Calculated properties

At the r²SCAN+rVV10 level, PaHIBr in #160 shows a magnitude of CQ(I) of 104 MHz, a highest I NQR frequency of 31.2 MHz, an electric field gradient (EFG) Vzz at bromine nuclei of 1.02 ×10²¹ V/m², an asymmetry parameter of the electric field gradient at Br of 0.00, a magnitude of CQ(Br) of 7.62 MHz and a highest Br NQR frequency of 3.81 MHz.

At the r²SCAN level, V₃CoS₆ in #182 shows a magnitude of CQ(S) of 5.49 MHz and a highest S NQR frequency of 3.03 MHz.

According to r²SCAN, CsNa2SbO4 in I-42m has a magnitude of CQ(Na) of 4.04 MHz, a highest Na NQR frequency of 2.02 MHz, an electric field gradient (EFG) Vzz at antimony nuclei of -1.96 ×10²¹ V/m², an asymmetry parameter of the electric field gradient at Sb of 0.00, a magnitude of CQ(Sb) of 25.7 MHz and a highest Sb NQR frequency of 7.71 MHz.

According to r²SCAN+rVV10, C₂₄H₁₈CuN₈O₂ in #2 has a magnitude of CQ(O) of 11.1 MHz and a highest O NQR frequency of 3.29 MHz.

At the r²SCAN level, WMnCa₂N₄ in #31 shows a magnitude of CQ(Mn) of 13.3 MHz, a highest Mn NQR frequency of 3.99 MHz, an electric field gradient (EFG) Vzz at tungsten nuclei of 17.2 ×10²¹ V/m² and an asymmetry parameter of the electric field gradient at W of 0.54.

At the r²SCAN level, SnAlSbO₆ in #163 shows a magnitude of CQ(O) of 6.57 MHz and a highest O NQR frequency of 1.80 MHz.

At the r²SCAN+rVV10 level, Mo₂KCs₃S₈ in #164 shows a magnitude of CQ(Mo) of 1.09 MHz and a highest Mo NQR frequency of 0.328 MHz.

According to r²SCAN+rVV10, BiNaK₂Sb₂ in #72 has a magnitude of CQ(Na) of 0.586 MHz, a highest Na NQR frequency of 0.332 MHz, an electric field gradient (EFG) Vzz at bismuth nuclei of -0.99 ×10²¹ V/m², an asymmetry parameter of the electric field gradient at Bi of 0.22, a magnitude of CQ(Bi) of 10.1 MHz and a highest Bi NQR frequency of 1.68 MHz.